Computed values

[r2SCAN] Cr2GaSe4 [Fd-3m, #227]: reflectance dip wavelength = 450 nm, reflectance at the dip minimum = 25 %
[r2SCAN] Sn3Pd4Ca2Sb [P-4m2, #115]: reflectance dip wavelength = 410 nm, reflectance at the dip minimum = 31 %
[r2SCAN] Al3ZnSr [I4mm, #107]: reflectance dip wavelength = 520 nm, reflectance at the dip minimum = 55 %
[r2SCAN] MgIr2Si [P4/mmm]: reflectance dip wavelength = 460 nm, reflectance at the dip minimum = 42 %
[r²SCAN+rVV10] ZnN2H6Cl [C2/c, #15]: reflectance dip wavelength = 580 nm, reflectance at the dip minimum = 5 %
[r2SCAN] Al3Ga4Sr [P4/mmm, #123]: reflectance dip wavelength = 440 nm, reflectance at the dip minimum = 64 %
[r2SCAN] IrRhSc2 [Fm-3m, #225]: reflectance dip wavelength = 420 nm, reflectance at the dip minimum = 29 %
[r²SCAN+rVV10] PtLaSb [P63/mmc, #194]: reflectance dip wavelength = 520 nm, reflectance at the dip minimum = 38 %
[r2SCAN] Al2Rh2Y [P4/nmm, #129]: reflectance dip wavelength = 600 nm, reflectance at the dip minimum = 53 %
[r2SCAN] Ca2Ni4ZnSb3 [P-4m2]: reflectance dip wavelength = 400 nm, reflectance at the dip minimum = 30 %
[r2SCAN] Mg2Ga5Al2 [P-1]: reflectance dip wavelength = 520 nm, reflectance at the dip minimum = 75 %
[r2SCAN] CuPtPdGe [F-43m, #216]: reflectance dip wavelength = 410 nm, reflectance at the dip minimum = 32 %
[r2SCAN] CuPdMgY [F-43m, #216]: reflectance dip wavelength = 440 nm, reflectance at the dip minimum = 25 %
[r2SCAN] PdAgZn2 [P4/mmm]: reflectance dip wavelength = 400 nm, reflectance at the dip minimum = 29 %
[r2SCAN] Ag5MgCa2 [I4/mmm, #139]: reflectance dip wavelength = 540 nm, reflectance at the dip minimum = 60 %
[r²SCAN+U] SrAg3Mn4O12 [Im-3]: reflectance dip wavelength = 470 nm, reflectance at the dip minimum = 24 %